Calculated properties

According to revPBE, Al₂SiO₅ (space group Cmcm) (remark: doubtful: it includes the strain energy of another functional's geometry) has a relative energy vs. the P1̄ polymorph of 96.89 meV per atom.
At the PBE+D3 level, eta2-AlCu (space group C2/m) (started as C2/m) (remark: doubtful: it includes the strain energy of another functional's geometry) shows a relative energy vs. the P1̄ polymorph of 1.22 meV per atom.